Relaxed structures from a DFT study of Mg on Si's site next to vanadium (V, which isn't a vacancy) on Si's site in SiC (P63mc); 4H polytype, on the Si site with 4 C at 1.88 to 1.89 Å and the Si site with 4 C at 1.89 to 1.90 Å

They can include metastable forms, forms that only their symmetry keeps from distorting, and reference structures, such as a clean host or a free molecule. Many lattices were held, and may come from another functional. Learned potentials proposed many of the starting structures, and made any amorphous part.

A supercell with the defect (80 C, 1 Mg, 78 Si and 1 V atoms, charge -1), relaxed in r2SCAN:
160
Lattice="-6.1558 10.6622 0 7.6948 -2.6655 -10.0772 -12.3116 -5.3311 0" pbc="T T T"
Si -6.161 -0.018 -10.074
Si -3.074 -0.004 -10.073
Si 0.006 -0.003 -10.072
C -6.158 -5.326 -8.186
C -3.083 -5.331 -8.188
C -7.696 -2.666 -8.187
C -4.617 -2.663 -8.189
C -1.538 -2.665 -8.19
C 1.541 -2.666 -8.19
C 4.618 -2.666 -8.19
C -9.228 0 -8.186
C -6.157 -0.003 -8.186
C -3.076 0.002 -8.188
C 0.004 0.002 -8.185
C 3.076 -0.001 -8.191
C -10.773 2.665 -8.189
C -7.697 2.666 -8.192
C -4.617 2.669 -8.203
C -1.538 2.671 -8.199
C 1.54 2.668 -8.189
C -6.158 5.331 -8.193
C 0.004 5.332 -8.188
C -3.076 5.324 -8.029
Si -4.621 -6.222 -7.565
Si -6.156 -3.552 -7.559
Si -3.077 -3.552 -7.562
Si 0.008 -3.557 -7.565
Si -7.696 -0.889 -7.555
Si -4.615 -0.887 -7.558
Si -1.536 -0.888 -7.56
Si 1.539 -0.897 -7.559
Si 4.612 -0.897 -7.567
Si -9.235 1.777 -7.56
Si -6.153 1.781 -7.566
Si -3.077 1.787 -7.568
Si -0.003 1.78 -7.561
Si 3.074 1.773 -7.561
Si -7.689 4.447 -7.568
Si 1.535 4.448 -7.559
Si -4.601 4.457 -7.551
Si -3.078 7.085 -7.552
Si -0.006 7.106 -7.561
Si -1.554 4.458 -7.548
C -7.7 -6.22 -5.668
C -9.238 -3.556 -5.668
C -6.156 -3.551 -5.663
C -3.08 -3.551 -5.665
C -10.769 -0.888 -5.661
C -7.695 -0.889 -5.663
C -4.616 -0.885 -5.666
C -1.54 -0.888 -5.667
C 1.535 -0.887 -5.662
C -12.313 1.777 -5.659
C -9.234 1.777 -5.662
C -6.157 1.779 -5.673
C -3.079 1.786 -5.672
C -0.003 1.777 -5.664
C -10.776 4.44 -5.667
C -7.695 4.442 -5.671
C -6.152 7.106 -5.667
C -4.636 4.432 -5.645
C -1.52 4.434 -5.642
C -3.078 7.126 -5.643
Si -6.162 -5.332 -5.065
Si -9.231 5.331 -5.066
Si -3.078 5.33 -5.058
Si -7.702 -2.666 -5.042
Si -4.617 -2.66 -5.03
Si -1.53 -2.666 -5.044
Si -12.309 -0.003 -5.033
Si -9.232 -0.001 -5.036
Si -6.156 0.006 -5.043
Si -3.076 0.01 -5.044
Si -0.002 0.001 -5.039
Si 3.073 -0.001 -5.041
Si -10.774 2.662 -5.039
Si -7.693 2.666 -5.043
Si -4.62 2.668 -5.036
Si -1.537 2.67 -5.034
Si 1.536 2.666 -5.04
Si -6.154 5.33 -5.037
Si -4.614 7.998 -5.034
Si -1.542 7.996 -5.035
C -9.244 -5.333 -3.152
C -10.779 -2.666 -3.152
C -7.708 -2.669 -3.167
C -6.158 0.017 -3.169
C -3.073 0.02 -3.17
C -7.69 2.663 -3.155
C -12.369 5.296 -3.174
C -9.177 5.297 -3.175
C -3.076 5.329 -3.155
C -7.683 7.995 -3.168
C -4.618 -2.605 -3.132
C -12.307 0.002 -3.144
C -9.232 -0.001 -3.147
C -0.004 0 -3.149
C -13.85 2.659 -3.145
C -10.77 2.662 -3.147
C -4.617 2.664 -3.148
C -1.54 2.667 -3.147
C -6.149 5.333 -3.147
C -4.615 7.997 -3.146
Si -10.781 -4.442 -2.518
Si -7.718 -4.431 -2.517
Si -12.316 -1.776 -2.517
Si -9.24 -1.779 -2.513
Si -6.195 -1.747 -2.494
Si -3.037 -1.744 -2.495
Si -13.853 0.88 -2.519
Si -10.77 0.883 -2.513
Si -7.69 0.889 -2.512
Si -4.615 0.885 -2.519
Si -1.54 0.895 -2.51
Si -12.315 3.528 -2.504
Si -9.226 3.532 -2.506
Si -15.388 3.551 -2.516
Si -6.151 3.554 -2.517
Si -3.079 3.554 -2.52
V -10.771 6.186 -2.543
Si -7.671 6.234 -2.514
Si -4.608 6.22 -2.519
Si -6.15 8.885 -2.511
C -6.33 -1.681 -0.692
C -10.773 6.001 -0.732
C -9.053 8.987 -0.692
C -10.774 -4.44 -0.624
C -12.32 -1.765 -0.623
C -9.276 -1.78 -0.621
C -13.856 0.877 -0.623
C -10.773 0.891 -0.621
C -7.705 0.916 -0.621
C -4.616 0.885 -0.627
C -1.521 0.926 -0.618
C -12.326 3.519 -0.617
C -9.216 3.533 -0.618
C -15.375 3.553 -0.622
C -6.153 3.557 -0.623
C -3.083 3.554 -0.623
C -13.858 6.222 -0.629
C -7.685 6.226 -0.625
C -4.61 6.22 -0.623
C -6.112 8.882 -0.619
Si -13.85 -2.652 -0.001
Si -10.791 -2.662 -0.002
Si -7.705 -2.638 -0.015
Si -12.311 0.003 -0.002
Si -9.232 0 -0.004
Si -6.174 -0.009 -0.015
Si -3.054 -0.003 -0.015
Si -0.001 0 -0.004
Si -16.911 2.667 0.001
Si -4.618 2.655 -0.005
Si -15.392 5.333 -0.003
Si -12.339 5.3 -0.017
Si -9.207 5.306 -0.014
Si -6.151 5.334 0
Si -3.081 5.323 0
Mg -10.77 8.024 -0.047
Si -7.682 8.027 -0.011
